RbSb2Se4 (P-1) by HISS+SOC -> theoretical smallest direct gap 2.469 eV
Ge2Rh2U (P4/nmm), (100) face, 6.2 Å thick by r²SCAN (remark: not the ground state; doubtful: the cell's symmetry or starting geometry may have kept it from a lower structure) -> magnetic moment 0.4 μB per atom
B2Nb3 (P4/mbm), substitutional zinc on the niobium site (12-fold site), substitution level 1/18 by HSE06 (remark: doubtful: it includes the strain energy of another functional's geometry) -> substitution energy 1.2 eV
NbPd3 (Pmmn) by r²SCAN -> density of states within about 0.4 eV of the Fermi level 0.555 states/eV per atom
Mg4Zr5 (I4/mmm) by vdW-DF3-opt1 (remark: doubtful: it includes the strain energy of another functional's geometry) -> formation energy 0.0 eV per atom
Cu2Ga9Sc3 (Immm) by r²SCAN -> lattice constant a 4.015 Å, lattice constant b 9.753 Å, lattice constant c 11.72 Å
Hf4MnRh3 (P4/mmm), (110) face, 6.8 Å thick by HSE06 (remark: doubtful: it includes the strain energy of another functional's geometry) -> surface energy 1.5 J/m²
TiPt2Cu (I4/mmm) by EAM (force field) -> volume 14 Å³ per atom
Pt5SbSr (P-1) by PBEsol -> density of states within about 0.4 eV of the Fermi level 0.630 states/eV per atom
NbVI6 (P-31m), neutral Ar interstitial, 24-atom cell by r²SCAN+D3(BJ) -> largest spin moment on one atom 2.529 μB
RbMgBi (P4/nmm), Sb substituting for Bi, 1 in 8 by r²SCAN -> lattice constant a 4.965 Å, lattice constant c 8.704 Å, mean distance from the doped site to its 4 nearest neighbours 2.945 Å, change in volume per atom -0.662 %
TiCo4Al5 (P4/mmm), neutral Ti-on-Co antisite (site 2 of 2), 40-atom cell by r²SCAN -> density of states within about 0.4 eV of the Fermi level 0.568 states/eV per atom
CdHg2Se5Zn2 (Imm2), (010) face, 8.3 Å thick by r²SCAN -> electron affinity 4.4 eV
Ba3Ti2O6 (I4/mmm), (101) surface, 7.8 Å film by r²SCAN -> density of states within about 0.2 eV of the Fermi level 0.716 states/eV per atom
IrSi2Ti2 (C2/m), substitutional ruthenium on the iridium site, substitution level 1/6 by PBEsol -> density of states within about 0.4 eV of the Fermi level 0.633 states/eV per atom
AsSe3Y4 (Pm-3m), substitutional phosphorus on the selenium site, substitution level 1/12 by N12 -> density of states within about 0.4 eV of the Fermi level 0.429 states/eV per atom